Relaxed structures from a DFT study of these cases:
- C on O's site with added H near the interface of amorphous HfO2 on amorphous InGaZn4O7
- C on O's site near the interface of amorphous HfO2 on amorphous InGaZn4O7

They can include metastable forms and reference structures, such as a clean host or a free molecule. Learned potentials proposed many of the starting structures, and made any amorphous part.

A periodic cell (CGa11Hf40In11O156Zn44, charge +2), relaxed in r2SCAN:
263
Lattice="11 0 0 0 11 0 0 0 26.5684" pbc="T T T"
O 4.376 8.606 0.146
O 10.972 7.08 0.556
O 2.961 6.451 0.66
In 1.498 2.447 0.898
O 6.797 8.938 0.859
O 9.735 9.451 0.897
Zn 7.366 7.076 1.09
Zn 0.179 10.736 1.073
O 6.197 5.528 1.308
Zn 5.909 1.752 1.425
Zn 2.829 8.325 1.411
O 1.336 4.425 1.505
O 1.835 9.895 1.631
In 8.002 10.476 1.562
O 5.16 10.938 1.555
Zn 4.428 5.946 1.926
O 10.895 1.508 2.056
Zn 10.223 7.894 2.191
Zn 3.332 10.974 2.232
O 7.804 1.384 2.333
Zn 5.563 9.086 2.426
O 2.64 1.777 2.529
O 5.414 3.231 2.551
Zn 6.963 4.326 2.647
O 8.929 4.05 2.652
Ga 9.325 2.284 2.764
O 8.467 7.194 2.76
O 4.261 7.769 2.826
Zn 1.512 5.099 3.265
O 3.494 5.377 3.615
O 7.056 9.862 3.551
In 3.767 3.15 3.725
O 0.152 6.427 3.686
Zn 1.012 1.736 3.799
O 10.301 9.062 3.981
In 9.102 5.627 4.079
O 3.986 10.492 4.096
Zn 5.815 0.131 4.367
Zn 8.213 8.567 4.363
O 9.969 1.774 4.502
O 1.758 3.439 4.467
Ga 3.741 7.04 4.492
O 7.135 4.856 4.585
Zn 10.144 10.843 4.72
Ga 0.43 7.84 4.839
O 2.242 8.225 4.75
O 5.117 1.982 4.957
O 1.239 0.184 5.196
Ga 2.729 9.965 5.246
Zn 6.445 3.294 5.362
O 8.37 7.138 5.658
O 5.077 7.322 5.715
O 10.049 4.798 5.838
Zn 1.001 4.466 5.957
Zn 6.573 6.098 6.047
Zn 9.555 2.915 6.073
O 8.817 10.383 6.073
O 2.332 5.834 6.322
O 5.992 10.784 6.408
Zn 4.769 1.348 6.722
O 7.763 2.368 6.726
O 0.162 7.765 6.677
Zn 5.389 8.929 6.732
O 5.386 4.378 6.78
Ga 1.132 1.093 6.886
Ga 7.641 0.467 6.978
O 0.375 2.743 7
O 3.287 9.388 6.996
Zn 3.649 4.853 7.237
O 2.953 1.129 7.33
In 9.518 6.371 7.288
Zn 9.845 9.337 7.327
Zn 2.128 7.486 7.379
O 7.613 5.508 7.891
C 0.398 10.456 7.864
In 6.655 3.641 8.348
O 6.317 8.311 8.359
O 5.332 2.002 8.472
Ga 3.032 10.62 8.456
O 1.215 9.8 8.606
O 10.608 5.293 8.73
O 7.813 0.292 8.8
Zn 0.625 3.632 8.777
O 2.614 4.075 8.808
O 9.26 8.22 8.818
O 3.205 7.177 9.011
Zn 3.522 2.439 9.26
In 6.791 6.48 9.547
Zn 4.631 8.351 9.498
O 4.42 10.295 9.633
O 2.328 0.887 9.836
Zn 5.942 0.858 9.919
O 5.358 4.933 9.924
In 7.559 9.378 9.85
O 10.726 2.419 10.01
Zn 8.772 1.545 10.158
O 7.475 3.125 10.324
In 3.277 5.536 10.315
Ga 10.275 5.878 10.4
In 10.695 8.903 10.358
O 10.193 10.901 10.458
Ga 0.697 0.912 10.617
O 0.554 7.129 10.839
O 8.43 6.1 10.86
O 6.057 7.969 10.876
O 4.408 2.04 11.019
O 7.115 0.023 11.236
Zn 5.678 3.51 11.348
O 8.863 8.857 11.515
In 3.483 10.961 11.535
O 1.638 9.816 11.578
Zn 8.372 4.285 11.677
O 10.42 4.69 11.811
O 2.406 4.473 11.88
Zn 2.073 7.98 11.947
Zn 10.744 2.869 12.043
O 3.706 6.883 12.078
Zn 9.101 10.724 12.21
Zn 2.895 2.634 12.345
O 1.134 1.54 12.379
O 9.129 1.76 12.351
Zn 8.252 7.341 12.537
Ga 5.16 7.932 12.608
O 4.787 9.743 12.6
Zn 6.38 10.839 13.028
O 5.138 4.045 13.135
Zn 0.326 5.703 13.202
O 3.775 0.983 13.416
Zn 3.445 5.191 13.432
O 6.534 7.018 13.46
O 8.137 4.184 13.601
O 1.337 7.306 13.602
Zn 0.944 0.02 13.732
O 10.139 10.102 13.78
O 6.562 1.656 13.859
Ga 8.278 2.353 13.919
O 9.566 6.722 13.882
Zn 6.403 5.085 14.122
O 2.9 3.214 14.318
Zn 10.698 8.282 14.311
O 7.177 9.612 14.328
O 10.898 4.312 14.632
Zn 4.065 10.314 14.622
Hf 4.82 2.293 14.678
O 4.524 8.285 14.71
O 2.117 9.821 14.79
O 9.291 1.559 15.235
Hf 1.239 2.962 15.274
O 3.046 5.83 15.261
Hf 2.526 7.801 15.294
Hf 9.243 5.343 15.409
Hf 8.766 10.371 15.4
O 1.038 1.046 15.487
Hf 6.53 7.928 15.534
O 7.265 5.979 15.697
O 5.175 3.884 15.935
O 4.749 0.741 16.016
O 0.624 7.801 16.057
O 8.515 8.399 16.134
O 8.21 3.806 16.245
O 10.392 10.014 16.505
O 7.553 0.45 16.608
Hf 1.377 10.405 16.855
O 1.962 3.565 16.957
O 5.2 6.529 16.983
O 5.876 9.101 17.049
Hf 3.531 4.942 17.055
O 2.891 8.864 17.065
Hf 8.747 2.094 17.236
O 9.788 6.057 17.185
Hf 6.615 4.704 17.418
Hf 10.194 8.061 17.482
Hf 5.818 0.111 17.696
O 1.925 0.872 18.029
O 10.269 3.54 18.044
Hf 4.407 7.986 18.178
O 10.112 1.026 18.327
O 7.209 2.852 18.308
O 2.939 6.332 18.361
O 4.855 4.265 18.47
O 0.485 9.394 18.558
Hf 0.867 2.401 18.661
O 7.631 5.833 18.751
O 8.813 8.685 18.929
O 4.624 9.944 18.932
O 7.399 0.269 19.068
O 5.058 1.529 19.224
Hf 9.527 5.159 19.225
O 0.237 6.869 19.311
O 2.212 3.821 19.442
Hf 9.273 10.64 19.618
O 5.587 7.479 19.804
Hf 4.134 3.27 20.099
Hf 1.767 5.702 20.176
Hf 7.136 2.003 20.335
O 8.617 3.633 20.345
Hf 7.625 7.737 20.291
Hf 1.037 8.818 20.378
Hf 4.305 -0.001 20.572
O 0.524 2 20.583
O 2.337 10.374 20.559
O 2.675 7.615 20.693
O 10.873 4.712 20.775
O 8.898 1.13 20.891
O 8.921 6.428 20.938
O 10.81 10.349 21.046
O 5.853 3.442 21.122
O 3.287 1.703 21.188
O 3.588 5.095 21.213
O 8.28 9.532 21.29
O 6.096 0.555 21.47
Hf 9.901 2.755 21.644
Hf 4.653 7.346 21.662
Hf 1.539 0.746 21.879
O 4.667 9.444 21.866
O 10.918 7.981 22.059
O 6.664 7.981 22.156
O 1.371 5.925 22.332
Hf 10.155 5.927 22.51
O 7.847 2.564 22.67
O 5.722 5.883 22.667
Hf 6.531 10.041 22.721
Hf 9.852 9.861 22.872
O 10.799 1.148 22.989
O 1.709 3.25 22.988
Hf 6.504 4.074 22.995
O 1.577 9.738 22.988
O 10.27 3.958 23.248
Hf 2.935 4.68 23.158
O 8.238 5.483 23.435
O 3.548 7.278 23.366
Hf 1.52 7.717 23.442
O 8.238 10.876 23.57
O 4.594 3.477 23.651
O 2.357 0.989 23.792
O 8.818 8.245 23.779
Hf 7.077 7.075 24.097
O 5.689 0.581 24.252
Hf 0.506 2.477 24.528
O 10.95 6.719 24.466
O 6.008 8.88 24.504
Hf 7.731 1.496 24.677
O 10.749 9.661 24.748
Hf 4.035 1.878 24.876
Zn 9.104 4.146 24.94
O 2.452 5.658 24.877
O 7.159 3.568 24.981
Hf 1.812 10.429 24.991
O 9.512 2.084 25.137
O 5.582 6.105 25.267
O 2.134 8.417 25.27
Hf 3.898 7.157 25.465
O 2.362 2.9 25.622
Hf 9.852 8.062 25.649
O 3.626 0.016 25.793
O 10.944 4.101 25.774
O 8.197 6.953 25.895
O 0.803 0.85 26.075
Hf 5.529 10.177 26.063
O 7.249 0.396 26.339
Zn 5.888 4.381 26.272
O 5.092 2.583 26.395
Hf 1.103 5.587 26.439

A periodic cell (CGa11Hf40In11O156Zn44, charge +2), relaxed in r2SCAN:
263
Lattice="11 0 0 0 11 0 0 0 26.5684" pbc="T T T"
O 4.373 8.563 0.148
O 2.938 6.429 0.643
O 10.974 7.073 0.552
In 1.567 2.452 0.794
O 6.771 8.899 0.92
O 9.74 9.445 0.914
Zn 0.194 10.737 1.018
Zn 7.338 7.051 1.06
O 6.181 5.521 1.324
Zn 5.926 1.719 1.372
O 1.316 4.403 1.437
Zn 2.807 8.31 1.398
In 7.989 10.445 1.557
O 5.17 10.908 1.556
O 1.812 9.877 1.684
Zn 4.425 6.004 1.926
O 10.911 1.522 1.974
Zn 10.25 7.912 2.163
Zn 3.339 10.964 2.189
O 7.799 1.333 2.356
O 2.693 1.791 2.429
O 5.467 3.187 2.53
Zn 5.506 9.085 2.487
O 8.9 3.994 2.572
Ga 9.33 2.235 2.707
Zn 6.943 4.338 2.678
O 8.507 7.121 2.751
O 4.188 7.764 2.886
Zn 1.567 5.09 3.171
Zn 1.033 1.747 3.645
O 3.523 5.333 3.575
O 0.194 6.439 3.618
O 7.065 9.844 3.573
In 3.811 3.13 3.687
In 9.22 5.518 3.943
O 10.222 9.065 4.02
O 4.056 10.541 4.085
Zn 8.158 8.435 4.212
Zn 5.888 0.194 4.364
O 1.781 3.414 4.387
O 9.981 1.78 4.455
O 7.232 4.98 4.615
Ga 3.644 6.958 4.58
Zn 10.169 10.855 4.742
Ga 0.401 7.846 4.811
O 2.197 8.269 4.759
O 1.303 0.226 5
O 5.222 2.066 4.951
Ga 2.755 9.986 5.167
Zn 6.482 3.435 5.433
O 10.111 4.787 5.744
O 5.043 7.384 5.714
Zn 1.142 4.484 5.878
O 8.303 7.432 5.885
Zn 9.615 2.887 6.054
O 2.428 5.935 6.136
Zn 6.555 6.191 6.092
O 9.186 10.694 6.423
O 6.104 10.833 6.402
Ga 1.252 1.171 6.619
O 0.057 7.672 6.621
Zn 4.872 1.432 6.7
O 7.799 2.472 6.766
O 5.396 4.523 6.825
Zn 5.364 8.98 6.764
O 0.47 2.806 6.942
Zn 9.202 8.893 6.998
O 3.184 9.504 6.995
Ga 7.706 0.588 7.068
O 3.024 1.284 7.225
In 9.533 6.2 7.236
Zn 1.989 7.559 7.308
Zn 3.76 5.324 7.44
O 7.646 5.53 7.922
C 0.47 10.942 8.003
O 0.596 9.707 8.258
In 6.601 3.731 8.43
O 6.16 8.359 8.408
Ga 3.057 10.77 8.368
O 5.26 2.098 8.486
Zn 0.712 3.819 8.696
O 10.706 5.455 8.745
O 3.292 6.995 8.698
O 9 8.291 8.815
O 7.65 0.362 8.873
O 2.635 4.224 8.855
Zn 3.391 2.504 9.198
Ga 0.254 1.008 9.612
In 6.863 6.6 9.554
Zn 4.5 8.3 9.647
O 4.302 10.305 9.649
O 2.161 0.832 9.704
Zn 5.718 0.842 9.852
O 10.761 2.689 9.934
In 7.416 9.49 9.938
O 5.365 5.053 9.966
In 10.483 9.007 10.173
O 7.376 3.214 10.421
In 3.276 5.635 10.395
Zn 8.296 1.437 10.538
Ga 10.336 5.963 10.453
O 10.071 0.015 10.561
O 0.514 7.348 10.77
O 8.49 6.161 10.864
O 6.153 8.054 10.924
O 4.153 2.181 11.004
O 6.862 0.168 11.238
Zn 5.589 3.547 11.365
O 3.674 7.431 11.511
In 3.385 0.052 11.569
O 8.809 8.998 11.555
Zn 8.46 4.347 11.664
O 10.512 4.679 11.761
Zn 10.759 2.741 11.898
O 1.593 10.026 11.902
Zn 1.921 8.15 12.009
O 2.453 4.737 12.122
O 9.089 1.714 12.388
Zn 2.804 2.733 12.427
Zn 9.395 10.717 12.384
Zn 8.253 7.435 12.542
Ga 5.124 8.03 12.607
O 4.773 9.849 12.646
O 1.067 1.908 12.982
Zn 0.639 5.484 13.14
Zn 6.413 10.873 13.095
O 5.144 4.056 13.188
O 3.76 1.051 13.433
O 6.514 7.038 13.395
O 8.19 4.173 13.56
O 1.435 7.203 13.616
Zn 1.057 10.925 13.692
Zn 3.495 5.02 13.806
O 9.536 6.71 13.847
O 6.578 1.69 13.922
O 10.229 10.002 13.94
Ga 8.295 2.36 13.986
Zn 6.484 5.13 13.988
Zn 10.742 8.137 14.311
O 7.211 9.6 14.33
O 2.929 3.213 14.445
O 10.937 4.309 14.621
O 4.513 8.151 14.596
Zn 4.068 10.318 14.594
Hf 4.813 2.269 14.745
O 2.204 9.761 14.849
Hf 1.102 2.703 15.033
O 9.392 1.574 15.241
Hf 9.265 5.298 15.313
Hf 2.575 7.746 15.34
O 3.021 5.778 15.5
Hf 6.54 7.873 15.525
Hf 8.794 10.299 15.472
O 1.003 0.854 15.61
O 7.259 5.924 15.613
O 4.745 0.685 16.02
O 5.059 3.822 16.058
O 0.645 7.875 16.075
O 8.172 3.763 16.184
O 8.494 8.338 16.153
O 7.563 0.469 16.576
O 10.311 9.96 16.718
O 1.809 3.326 16.836
Hf 1.365 10.267 16.882
O 5.359 6.579 17
O 5.861 9.117 16.985
O 9.784 5.993 17.099
O 2.947 8.762 17.094
Hf 8.746 2.106 17.24
Hf 3.339 4.678 17.211
Hf 6.588 4.736 17.372
Hf 10.202 7.956 17.523
Hf 5.837 0.075 17.675
O 1.944 0.694 18.107
O 10.227 3.5 18.067
Hf 4.467 7.925 18.174
O 10.133 1.01 18.325
O 7.232 2.878 18.323
O 2.968 6.277 18.413
Hf 0.884 2.292 18.529
O 4.88 4.298 18.517
O 0.576 9.205 18.619
O 7.668 5.837 18.734
O 7.436 0.259 19.042
O 8.833 8.638 18.951
O 4.694 9.892 18.96
O 5.094 1.502 19.211
O 2.293 3.827 19.215
Hf 9.551 5.111 19.184
O 0.169 6.66 19.219
Hf 9.286 10.61 19.593
O 5.6 7.418 19.836
Hf 4.175 3.249 20.099
Hf 1.768 5.652 20.141
Hf 7.171 1.994 20.316
Hf 7.645 7.667 20.28
O 8.612 3.622 20.398
O 0.578 2.006 20.517
Hf 1.108 8.852 20.466
O 2.396 10.367 20.63
Hf 4.358 10.987 20.569
O 10.889 4.647 20.785
O 2.658 7.529 20.771
O 8.93 1.117 20.873
O 8.921 6.369 20.959
O 10.821 10.347 21.03
O 5.882 3.418 21.123
O 3.326 1.704 21.156
O 3.513 4.93 21.258
O 8.302 9.508 21.294
O 6.14 0.529 21.466
Hf 9.96 2.737 21.587
Hf 4.678 7.34 21.689
Hf 1.57 0.804 21.862
O 4.717 9.418 21.864
O 10.937 7.899 22.036
O 6.701 7.942 22.165
O 1.364 5.822 22.362
Hf 10.154 5.874 22.496
O 7.831 2.512 22.712
O 5.727 5.858 22.673
Hf 6.594 9.997 22.692
O 1.626 3.044 22.875
Hf 9.903 9.835 22.864
O 10.812 1.082 23
Hf 6.499 4.036 22.999
O 1.481 9.653 22.966
O 10.251 3.897 23.25
Hf 2.838 4.494 23.16
O 3.589 7.34 23.394
Hf 1.55 7.625 23.426
O 8.243 5.439 23.469
O 4.579 3.417 23.622
O 8.273 10.834 23.583
O 2.515 0.841 23.712
O 8.857 8.201 23.768
Hf 7.093 7.048 24.095
O 5.7 0.559 24.262
Hf 0.413 2.447 24.522
O 10.967 6.683 24.487
O 6.058 8.865 24.513
Hf 7.726 1.462 24.648
Hf 4.064 1.8 24.839
O 2.453 5.641 24.822
O 10.732 9.684 24.79
Zn 9.061 4.135 24.943
Hf 1.819 10.379 24.933
O 7.125 3.526 25.005
O 9.488 2.052 25.192
O 5.598 6.082 25.282
O 2.115 8.383 25.268
O 2.333 2.906 25.455
Hf 3.905 7.118 25.455
Hf 9.866 8.051 25.63
O 10.913 4.099 25.752
O 3.621 10.974 25.823
O 8.206 6.954 25.903
O 0.846 0.84 26.03
Hf 5.524 10.134 26.067
Zn 5.852 4.349 26.286
O 7.223 0.379 26.353
O 5.011 2.576 26.409
Hf 1.083 5.595 26.375

A periodic cell (CGa11Hf40In11O156Zn44, charge +3, net moment 1 μB), relaxed in r2SCAN:
263
Lattice="11 0 0 0 11 0 0 0 26.5684" pbc="T T T"
O 4.415 8.604 0.141
O 0.007 7.09 0.544
O 2.98 6.466 0.645
In 1.607 2.448 0.833
O 6.844 8.951 0.875
O 9.795 9.471 0.899
Zn 0.262 10.741 1.043
Zn 7.381 7.081 1.059
Zn 5.984 1.754 1.348
O 6.231 5.527 1.311
Zn 2.866 8.346 1.398
O 1.378 4.413 1.462
In 8.059 10.501 1.523
O 5.219 10.942 1.566
O 1.865 9.896 1.751
Zn 4.47 6.007 1.893
O 10.974 1.535 2.011
Zn 10.266 7.911 2.151
Zn 3.398 10.989 2.207
O 7.883 1.383 2.344
Zn 5.608 9.113 2.44
O 2.714 1.8 2.502
O 5.553 3.16 2.603
O 8.993 4.073 2.635
Zn 7.029 4.341 2.632
Ga 9.4 2.307 2.704
O 8.525 7.184 2.741
O 4.318 7.782 2.848
Zn 1.597 5.12 3.193
O 3.568 5.371 3.576
O 7.145 9.892 3.574
Zn 1.066 1.805 3.718
In 3.857 3.158 3.698
O 0.22 6.444 3.666
O 10.302 9.105 4.021
In 9.176 5.634 4.06
O 4.106 10.539 4.095
Zn 5.936 0.213 4.317
Zn 8.239 8.504 4.262
O 10.053 1.832 4.462
O 1.845 3.454 4.463
Ga 3.784 7.016 4.513
O 7.215 4.883 4.593
O 2.288 8.256 4.66
Zn 10.238 10.9 4.699
Ga 0.487 7.88 4.788
O 5.203 1.98 4.986
O 1.337 0.221 5.234
Ga 2.806 9.966 5.154
Zn 6.503 3.323 5.347
O 8.401 7.199 5.678
O 5.158 7.353 5.706
O 10.117 4.892 5.844
Zn 1.088 4.594 5.88
Zn 9.63 2.996 6.009
Zn 6.619 6.103 6.049
O 2.497 5.912 6.212
O 6.277 10.804 6.449
O 9.427 10.789 6.468
O 0.273 7.81 6.647
Ga 1.309 1.318 6.737
Zn 4.943 1.303 6.739
O 7.85 2.464 6.748
Zn 5.567 8.942 6.702
O 5.428 4.386 6.78
O 0.474 2.902 6.932
O 3.37 9.34 6.888
Ga 7.861 0.581 7.035
O 3.097 1.115 7.329
Zn 3.708 4.909 7.289
In 9.515 6.449 7.304
Zn 2.199 7.492 7.34
Zn 10.24 9.329 7.356
O 7.601 5.595 7.953
Ga 2.945 10.454 8.283
In 6.665 3.686 8.372
O 6.333 8.458 8.438
O 5.358 2.017 8.5
O 1.033 10.041 8.477
C 0.82 0.432 8.613
Zn 0.526 3.772 8.741
O 10.686 5.521 8.731
O 2.534 4.156 8.765
O 8.225 0.492 8.877
O 9.415 8.464 8.862
O 3.182 7.264 9.007
Zn 3.341 2.438 9.063
Ga 10.016 0.995 9.201
O 1.706 0.962 9.445
In 6.734 6.501 9.64
Zn 4.631 8.395 9.588
O 4.059 10.299 9.709
O 10.237 2.705 9.752
O 5.19 5.021 9.854
In 7.649 9.423 9.882
Zn 5.405 0.798 9.963
In 3.137 5.634 10.339
O 7.204 3.349 10.47
Ga 10.287 5.941 10.453
In 10.826 9.067 10.498
O 10.234 0.021 10.728
Zn 7.859 1.599 10.824
O 3.979 2.02 10.889
O 8.443 6.188 10.875
O 0.548 7.194 10.926
O 6.035 8.016 10.922
O 6.746 0.034 11.069
Zn 5.382 3.62 11.304
O 8.842 8.962 11.575
Zn 10.688 2.534 11.687
Zn 8.425 4.373 11.718
O 10.433 4.552 11.692
In 3.24 10.926 11.678
O 1.559 9.732 11.788
O 2.295 4.566 11.925
O 3.699 6.886 12.094
Zn 2.036 7.905 12.147
O 8.951 1.676 12.423
Zn 2.669 2.675 12.368
Zn 9.29 10.717 12.408
Zn 8.254 7.433 12.598
O 4.714 9.766 12.614
Ga 5.116 7.953 12.686
O 0.953 1.796 12.918
O 5.05 4.049 13.131
Zn 0.403 5.464 13.133
Zn 6.327 10.822 13.059
O 3.673 0.997 13.419
O 6.531 7.016 13.448
Zn 3.369 5.168 13.54
O 8.098 4.152 13.585
O 1.349 7.084 13.733
O 6.487 1.666 13.822
O 9.554 6.638 13.839
Zn 0.954 10.91 13.764
O 10.197 9.954 13.918
Zn 6.382 5.089 14.024
Ga 8.211 2.353 14.064
O 2.862 3.241 14.334
O 7.211 9.598 14.265
Zn 10.716 8.103 14.382
O 10.845 4.239 14.622
Hf 4.734 2.3 14.681
O 4.52 8.22 14.687
Zn 4.041 10.284 14.683
O 2.15 9.701 14.78
Hf 1.074 2.696 14.991
O 9.361 1.519 15.24
Hf 9.209 5.25 15.345
O 3.078 5.768 15.4
Hf 2.557 7.718 15.396
Hf 8.758 10.298 15.45
O 1.012 0.846 15.601
O 7.225 5.888 15.636
Hf 6.511 7.85 15.566
O 4.702 0.713 15.995
O 5.06 3.812 16.003
O 0.646 7.877 16.147
O 8.474 8.32 16.121
O 8.136 3.686 16.162
O 7.494 0.482 16.506
O 10.281 9.952 16.685
O 1.794 3.333 16.78
Hf 1.33 10.279 16.908
O 5.352 6.621 17.004
O 5.863 9.147 17
Hf 3.331 4.688 17.121
O 9.749 5.99 17.099
O 2.93 8.834 17.108
Hf 8.704 2.051 17.286
Hf 6.578 4.736 17.392
Hf 10.162 7.962 17.536
Hf 5.813 0.116 17.654
O 1.941 0.718 18.095
O 10.2 3.496 18.07
Hf 4.452 7.963 18.188
O 10.169 1.006 18.298
O 2.935 6.297 18.299
O 7.24 2.951 18.355
Hf 0.885 2.324 18.511
O 4.852 4.318 18.463
O 7.656 5.857 18.738
O 0.48 9.279 18.662
O 8.778 8.686 18.921
O 7.512 0.389 18.952
O 4.712 9.926 18.966
O 5.099 1.532 19.194
O 2.286 3.856 19.175
Hf 9.543 5.12 19.183
O 0.156 6.69 19.185
Hf 9.323 10.628 19.593
O 5.601 7.441 19.823
Hf 4.172 3.284 20.07
Hf 1.778 5.694 20.078
Hf 7.191 2.038 20.334
Hf 7.642 7.691 20.269
O 8.62 3.666 20.426
O 0.602 2.045 20.509
Hf 1.13 8.899 20.476
Hf 4.371 0.03 20.564
O 2.706 7.576 20.644
O 2.406 10.419 20.604
O 10.91 4.68 20.767
O 8.959 1.153 20.86
O 8.945 6.413 20.938
O 10.845 10.401 21.049
O 5.875 3.461 21.104
O 3.341 1.748 21.154
O 3.516 4.979 21.202
O 8.317 9.544 21.279
O 6.17 0.548 21.435
Hf 9.99 2.768 21.586
Hf 4.68 7.392 21.676
Hf 1.589 0.842 21.858
O 4.72 9.463 21.868
O 10.945 7.964 22.039
O 6.707 7.979 22.149
O 1.381 5.906 22.324
Hf 10.177 5.906 22.469
O 7.819 2.538 22.688
O 5.717 5.9 22.657
Hf 6.608 10.028 22.684
O 1.661 3.134 22.906
O 1.562 9.693 22.947
Hf 9.902 9.879 22.86
O 10.838 1.139 22.998
Hf 6.505 4.084 22.975
Hf 2.87 4.591 23.126
O 10.267 3.942 23.242
O 8.247 5.482 23.434
O 3.566 7.344 23.366
Hf 1.531 7.679 23.452
O 4.588 3.478 23.626
O 8.28 10.877 23.576
O 2.519 0.916 23.719
O 8.848 8.258 23.775
Hf 7.108 7.083 24.087
O 5.711 0.609 24.259
Hf 0.446 2.494 24.533
O 10.963 6.71 24.474
O 6.059 8.903 24.497
Hf 7.742 1.518 24.63
O 10.781 9.679 24.749
Hf 4.076 1.865 24.846
O 2.458 5.678 24.828
Zn 9.082 4.189 24.928
Hf 1.854 10.427 24.921
O 7.146 3.574 24.979
O 9.508 2.094 25.172
O 5.611 6.128 25.271
O 2.152 8.433 25.277
Hf 3.918 7.165 25.442
O 2.347 2.93 25.513
Hf 9.882 8.072 25.624
O 3.645 0.023 25.826
O 10.922 4.135 25.761
O 8.23 6.958 25.889
O 0.861 0.85 26.041
Hf 5.552 10.183 26.05
Zn 5.88 4.395 26.256
O 7.234 0.453 26.354
O 5.032 2.631 26.423
Hf 1.116 5.597 26.399
